Calculated properties

ThCoSbAs (P4/nmm) by DFT (PBE) => magnetic moment per atom 0.00 Bohr magnetons per atom
SrHg3 (P6_3/mmc) by r²SCAN+rVV10 => magnetic moment per atom 0.00 Bohr magnetons per atom
FeHfF6 (P-1) by DFT (r2SCAN) => magnetic moment per atom 0.00 Bohr magnetons per atom
MnNi6H3 (R3) by DFT (r2SCAN) => magnetic moment per atom 0.61 Bohr magnetons per atom
ZrBrCl (Pnma) by r²SCAN+D3 => magnetic moment per atom 0.00 Bohr magnetons per atom
CoFe2Se4 (C2/m) by DFT (r2SCAN) => magnetic moment per atom 0.15 Bohr magnetons per atom
TaRuOs (Pnma) by DFT (PBE) => magnetic moment per atom 0.00 Bohr magnetons per atom
Gd3CCl4 (P3m1) by r²SCAN+rVV10 (remark: the magnetic order is undecided) => magnetic moment per atom 2.75 Bohr magnetons per atom
Tl2AcInTe4 (I-42m) by r²SCAN+rVV10 => magnetic moment per atom 0.00 Bohr magnetons per atom
Pd2ZrO6 (P-31m) by r²SCAN+rVV10 => magnetic moment per atom 0.00 Bohr magnetons per atom
Li2V3O7 (P1) by DFT (r2SCAN) => magnetic moment per atom 0.00 Bohr magnetons per atom
gallium monoiodide (GaI) (Cmcm) by DFT (r2SCAN) => magnetic moment per atom 0.00 Bohr magnetons per atom
Ba2Ag2NiO2S2 (I4/mmm) by DFT (r2SCAN) => magnetic moment per atom 0.00 Bohr magnetons per atom
Li2RhH6 (Fm-3m) by DFT (r2SCAN) => magnetic moment per atom 0.00 Bohr magnetons per atom
La2InSe4Cl (C2/m) by r²SCAN+rVV10 => magnetic moment per atom 0.00 Bohr magnetons per atom
AuScO2 (R-3m) by DFT (PBEsol) => magnetic moment per atom 0.00 Bohr magnetons per atom